Calculated properties

r²SCAN run on a-InGaZnO4 (low density, 5.53 g/cc), O atom (bonded to 2 In and 1 Zn; 3.87 Å from the defect) at an O vacancy (charge +2; the missing O was bonded to 2 In and 1 Zn; nearest metals Zn at 2.8 Å, In at 2.9 Å, Zn at 3.2 Å, In at 3.3 Å and Ga at 3.6 Å) (remark: such values missed their lab check; a learned potential made the glass) finished: quadrupole coupling C_Q of ¹⁷O = -3.61 MHz, field-gradient asymmetry η = 0.52